crystal; theory; result
CH2CCH2 on Mo/N-terminated β-Mo2N(001); rev-vdW-DF2; "d_min(C–Mo), adsorbate C to surface Mo 2.16 Å; d_min(H–Mo), adsorbate H to surface Mo 2.06 Å; longest carbon-hydrogen bond length in the adsorbate 1.15 Å; longest carbon-carbon bond length in the adsorbate 1.46 Å"
CHCCHCCH/Mo(321); rev-vdW-DF2; "d_min(C–Mo), adsorbate C to surface Mo 2.15 Å; longest carbon-hydrogen bond length in the adsorbate 1.11 Å; longest carbon-carbon bond length in the adsorbate 1.47 Å"